Simulation summary

cubic LiZn (1 1 0) (Pm-3m), 12.9-Å-thick slab; DFT-PBEsol; electronic density of states near the Fermi level (within about 0.2 eV) 0.403 states/eV per atom